Pd5Si3 in No. 55 / r2SCAN / E_f -0.50 eV atom⁻¹
Rb2CdZn4As4 in Cmcm / r2SCAN / E_f -0.44 eV atom⁻¹
pyrochlore TlNbO3 / r2SCAN / E_f -2.32 eV atom⁻¹
CsRbCdSnTe4 in I222 / r2SCAN+rVV10 / E_f -0.81 eV atom⁻¹
CrZrV2O6 in No. 146 / r2SCAN / E_f -2.81 eV atom⁻¹
CsNaV2O6 in No. 15 / r2SCAN / E_f -2.52 eV atom⁻¹
LiTa3O8 in No. 15 / HSE06 / E_f -2.89 eV atom⁻¹
AlPO4 in P21 / r2SCAN+rVV10 / E_f -2.87 eV atom⁻¹ [expt.: AlPO4 (phase not stated): formation enthalpy = -1733.8 kJ/mol (single crystal, 298 K)]
Ni3W4S8Br6 in No. 149 / r2SCAN+rVV10 / E_f -0.81 eV atom⁻¹
Zr3Ti2Ir3 in No. 193 / PBEsol / E_f -0.79 eV atom⁻¹
Rh2Ir in No. 63 / r2SCAN / E_f 0.00 eV atom⁻¹
Li2CuPO4 in Pmn21 / r2SCAN+U / E_f -2.24 eV atom⁻¹
Mo2Si in Fddd / r2SCAN / E_f -0.33 eV atom⁻¹
ZrSnN2 in No. 160 / HSE06 / E_f -0.64 eV atom⁻¹
InMoO3 in R-3 / HSE06 / E_f -1.58 eV atom⁻¹
Sn4Ge4SeS7 in No. 4 / rev-vdW-DF2 / E_f -0.42 eV atom⁻¹
La4Ni2ZrTiO12 in No. 2 / r2SCAN+U / E_f -3.27 eV atom⁻¹
rock-salt AlN / HSE06 / E_f -1.37 eV atom⁻¹ [expt.: AlN (P63mc): formation enthalpy = -80 kcal/mol (291 K)]
Zr6CuCd2 in No. 189 / PBEsol / E_f -0.05 eV atom⁻¹
Bi2OI4 in No. 2 / r2SCAN+rVV10 / E_f -0.65 eV atom⁻¹
alpha-MnSe in Fm-3m / r2SCAN / E_f -0.90 eV atom⁻¹ [expt.: formation enthalpy = -177.9 kJ/mol, or -0.9219 eV/atom (α, 298 K)]
BaZn(BO3)F in No. 174 / PBEsol / E_f -2.62 eV atom⁻¹
LaMg2N2 in P-3m1 / r2SCAN / E_f -0.93 eV atom⁻¹
TiAuIn in P-4m2 / r2SCAN / E_f -0.33 eV atom⁻¹
U8VMo2Tc in No. 47 / LDA / E_f -0.03 eV atom⁻¹
NbGaAl4 in No. 182 / r2SCAN / E_f -0.17 eV atom⁻¹
Cd2ZnAlSi2As5Se in No. 1 / HSEsol / E_f -0.35 eV atom⁻¹
Cu2In2Te3S in No. 5 / r2SCAN+rVV10 / E_f -0.39 eV atom⁻¹
LiLaAl4Si4 in P-3m1 / r2SCAN / E_f -0.26 eV atom⁻¹
La4BiO4I in C2/m / r2SCAN / E_f -3.08 eV atom⁻¹
MgOsSe4 in No. 33 / r2SCAN / E_f -0.53 eV atom⁻¹
Cs2Rb4O in No. 142 / r2SCAN / E_f -0.46 eV atom⁻¹